Formula & Space group & Theory & Result & lab value \\
\hline
monoclinic LN & C2/m, #12 & HSE06@PBE & calculated minimum direct energy gap 5.716 eV & LiNbO3 (R3c): smallest direct gap = 3.9 eV (single crystal, 298 K, direct transition) \\
trigonal TiTa$_{2}$NbCo$_{8}$ & P3m1, #156 & MACE-MPA-0 (machine-learned potential) & formation energy per atom -0.23 eV atom⁻¹ & - \\